With RPBE on r2SCAN geometries, we obtain for an aluminum substitutional on nitrogen (Al$_\text{N}$) in TiTaN$_2$ (space group I4$_1$/amd, No. 141) (ordered phase of the alloy) (remark: not checked against measurements) a solution energy of Al relative to bulk Al and N$_2$ of 7.31 eV.
With HSE06 on r2SCAN geometries, we obtain for a Ga atom (bonded to 4 O; 3.91 Å from the defect) at an O vacancy (charge +2; the missing O was bonded to 2 In and 1 Ga; nearest metals In at 2.1 Å, In at 2.5 Å, Ga at 2.6 Å, Ga at 3.2 Å and Zn at 3.6 Å) in low-density amorphous structure of InGaZnO$_4$ at 5.53 grams per cubic centimetre (remark: such values missed their lab check; a learned potential made the glass; includes a lasting rearrangement of the glass) a NQCC C_Q for Ga-71 of -25.3 MHz.
With r2SCAN molecular dynamics, we obtain for one impact of a neutral 15 eV He atom on clean W(100) surface (incident along the normal, on a line that passes 1.87 Å from W at the top and 0.60 Å from W 1.5 Å below the top, slab at 0 K) (remark: not checked against measurements; the error in the total energy is over a tenth of the energy lost; one trajectory, not a mean) a kinetic energy of the scattered He of 13.87 eV and an energy ratio E$_1$/E$_0$ of the scattered He projectile of 92.4 %.
Calculations on an Rh adatom on Rh(110) with PBEsol (remark: functionals disagree on its spin) yield a nearest-neighbour distance to Rh at the preferred adsorption site of 2.51 angstrom, a height above the topmost atom of the clean surface at the most stable adsorption site of 1.24 angstrom, a Bader charge at the lowest-energy site of -0.07 e and an adatom spin moment magnitude (Hirshfeld) at the preferred adsorption site of 0.00 μB.
Calculations on a slab model of the orthorhombic Pca21 ZrO$_2$ (001) surface (free-standing, 6 cation layers) (polarization along c, per 27 Å² cell: 4 H$_2$O on each side, 1 H⁺ removed from the positive side and added to the negative side) with HSE06 on r2SCAN+rVV10 geometries (remark: not checked against measurements; some molecules are loosely bound and turn easily; sensitive to the arrangement of H) yield a vacuum level (VL) offset of the +P face with respect to the −P face of -0.11 eV.
With r2SCAN, we obtain for an O vacancy with added 2 F near the interface of amorphous SiO2 on amorphous InGaZnO4 (0.8 Å into the amorphous InGaZnO4 from interface 1) (remark: one site in one model; includes a wider rearrangement of the stack; the same calculation in HSE06 missed its lab check) a +2/0 trap level above the valence band edge of amorphous InGaZnO$_4$ of 0.18 eV.
With r2SCAN+rVV10, we obtain for Er-doped monoclinic ZrO$_2$ (P21/c) with Er on 18.8% of cation sites and charge-compensating vacancies on 4.69% of O sites (relaxed lattice parameters and positions (zero stress), one Zr$_{26}$Er$_6$O$_{61}$ SQS, no configurational averaging) (remark: not checked against measurements) a bulk modulus (Voigt–Reuss–Hill average) of 173 GPa and a shear modulus (Voigt–Reuss–Hill average) of 82 GPa.
Calculations on a silicon substitutional on cadmium (Si$_\text{Cd}$) in wurtzite CdSe (space group P6$_3$mc, No. 186) (μ$_i$ = μ$_i$(pure element) for every species) with r2SCAN+rVV10 with HSE06 band edges (remark: not checked against measurements) yield a defect formation energy with E$_F$ halfway between the VBM and CBM of 1.09 eV and a defect charge state q (E$_F$ at midgap) of 2 e.
Calculations on gaseous H2O (name: water) with binary-encounter-Bethe (BEB) theory on Hartree-Fock orbitals with an ωB97M-V threshold (remark: not checked against measurements) yield an electron-impact ionisation rate coefficient for Maxwellian electrons at kT = 2 eV of 1.6e-17 m³/s, an electron-impact ionisation rate coefficient for Maxwellian electrons at kT = 3 eV of 2e-16 m³/s, an electron-impact ionisation rate coefficient for Maxwellian electrons at kT = 5 eV of 1.8e-15 m³/s and an electron-impact ionisation rate coefficient for Maxwellian electrons at kT = 10 eV of 1.2e-14 m³/s.
Calculations on gaseous LaCl3(OMe2) (name: trichloro(dimethyl ether)lanthanum) with binary-encounter-Bethe (BEB) theory on Hartree-Fock orbitals with an ωB97M-V threshold (remark: not checked against measurements; Hartree-Fock's electronic state may differ from DFT's) yield a peak value of the total electron ionisation cross-section Q$_{ion}$ of 21.2 Å² and an electron impact energy at maximum σ$_{ion}$ of 72 eV.
Calculations on bis(ethylcyclopentadienyl)ruthenium adsorbed on a full inhibitor layer of (dimethylamino)trimethylsilane (bound by SiMe3(NMe2) + H* → SiC3H9* + C2H7N; 2.7 per nm²) on amorphous Al$_2$O$_3$ surface bearing 7.2 OH groups per nm² (surface cell area 1.11 nm², p = 10 Pa) with transition-state theory on rev-vdW-DF2//r2SCAN+rVV10 (remark: not checked against measurements; one patch of a glass that a learned potential made; the slab has a lower form; with estimated vibrations) yield a log10 θ$_{mol}$,eq (fractional, non-reactive) at 250 °C of -8.4.
Calculations on hydrogen at an interstitial site (H$_\text{i}$) in β-Ga$_2$O$_3$ (space group C2/m, No. 12) (energetically preferred configuration in each charge state) with r2SCAN (remark: not checked against measurements) yield a minimum principal component of the elastic dipole tensor, charge state +1, Fermi level at the valence band maximum (positive for expansion) of 2.4 eV, an intermediate principal component of the defect elastic dipole in charge state +1, Fermi energy at the valence-band maximum, positive for a defect that expands the host of 2.5 eV and a highest elastic dipole principal value for the defect with charge +1, Fermi level at the top of the valence band (expansion positive) of 4.2 eV.